DFT (r2SCAN) gives Cu1 Ir8 (100) (space group #139) (12.1 Å thick) a vacuum work function of 4.87 eV.
hybrid DFT (HSE06) predicts that the (010) surface of LiCaGaN2 (space group P21/c) (3.4 Å film) has a surface energy σ of 1.28 J/m².
DFT-PBEsol predicts that Ag1 Co4 Mn1 Se6 Te2 (space group #160) has a heat of formation of -0.27 eV atom⁻¹.
DFT-PBEsol gives Sc1 Sn1 Te1 (space group #129) a theoretical Eg of 0.00 eV.
MS2 predicts that calcium nitride (10-11) (space group #164) (8.9 Å thick) has an ionization potential of 2.48 eV.
hybrid DFT (HSE06) gives a (101) film of NiAu2Zn3 (about 9 Å thick (on the ordered crystal's own axes)) a vacuum work function of 4.27 eV.
hybrid DFT (HSE06) predicts that C1 Ti3 (space group #71) (remark: doubtful: it includes the strain energy of another functional's geometry) has a heat of formation of -0.53 eV atom⁻¹.
DFT-PBEsol gives Mn1 Si2 V1 Y1 (space group #119) (remark: doubtful) a heat of formation of -0.64 eV atom⁻¹.
hybrid DFT (HSE06) predicts that the (100) surface of BaBiS2F (space group P4/nmm) (8.4 Å film) has a surface energy σ of 0.28 J/m².
rVV10 gives Ba6 Ga1 Sb2 (space group #189) a density of electronic states g(E) within roughly 0.4 eV on either side of the Fermi level of 1.025 states/eV per atom.
HISS gives the point defect I_Se (site 1 of 2) in C2 N1 Se3 Zr6 (space group #12) (substitution level 1/9) a density of electronic states g(E) within roughly 0.4 eV on either side of the Fermi level of 0.352 states/eV per atom.
hybrid DFT (HSE06) gives SrCa2Zn8Ga (space group R-3m) a density of electronic states g(E) within roughly 0.4 eV on either side of the Fermi level of 0.353 states/eV per atom and an excess enthalpy over a mechanical mixture of R-3m SrCa2Zn9 and R-3m SrCa2Ga9 of -14.73 meV atom⁻¹.
DFT-PBEsol gives Mn2 Zn1 Zr3 (101) (space group #123) (9.1 Å thick) a surface energy σ of 2.04 J/m².
hybrid DFT (HSE06) predicts that Al substituting for Mo in MoP (space group P3m1) (1 in 18) has a density of electronic states g(E) within roughly 0.4 eV on either side of the Fermi level of 0.310 states/eV per atom.
SOGGA gives the neutral point defect V_Cd (site 1 of 2) in Cd1 O4 Zn3 (space group #6) (32-atom supercell, referenced to the pure elements) (remark: doubtful: it includes the strain energy of another functional's geometry) an energy of formation of 4.49 eV.
hybrid DFT (HSE06) predicts that Mg1 Rh1 Y1 (010) (space group #62) (8.1 Å thick) (remark: doubtful) has a density of electronic states g(E) within roughly 0.2 eV on either side of the Fermi level of 0.396 states/eV per atom.
AM05 predicts that a slab cut parallel to the (010) plane of Ni2 Sn1 Y2 (roughly 11 Å in thickness, outermost Ni sites occupied by Pt) has a density of electronic states g(E) within roughly 0.2 eV on either side of the Fermi level of 0.689 states/eV per atom.
DFT-PBEsol gives a neutral Ge vacancy in Sr2ZnGeN (space group P-1) (30-atom cell, from the pure elements) an energy of formation of 0.37 eV.
DFT-PBEsol gives Ag1 Ba1 Ga1 Mg2 (100) (space group #107) (7.0 Å thick) a vacuum work function of 3.15 eV.
GW (G0W0 from PBE) gives As1 Hg1 P1 (11-20) (space group #160) (5.1 Å thick) a theoretical direct band gap of 1.986 eV.
MACE-MPA-0 (machine-learned potential) gives Fe1 Pd1 Rh1 Zn1 (110) (space group #216) (6.3 Å thick) a surface energy σ of 1.49 J/m².
DFT (r2SCAN) gives the (110) surface of YScRuAg (space group P4mm) (4.7 Å film) a surface energy σ of 1.28 J/m².
DFT-PBEsol predicts that the (010) surface of Y2Cu2Ga (space group C2/c) (5.4 Å film) has a surface energy σ of 1.38 J/m².
DFT (r2SCAN) predicts that Fe3 Ni2 Pt4 (001) (space group #12) (7.6 Å thick) has a magnetization M of 1.49 μB per atom.